formula & system & theory & remark & energy released on relaxing charge state +1 from the equilibrium geometry of charge state 0 to its own [eV] & Huang–Rhys factor for lattice relaxation after the charge-state change 0 → +1, evaluated in charge state +1 \\
\hline
zinc blende SiC & B incorporated on the C sublattice (B_C), total magnetic moment 2 μB for q = +1 and 1 μB for q = 0 & HSE06 & from an extrapolated curve; such values missed their lab check & 0.29 & 4.6 \\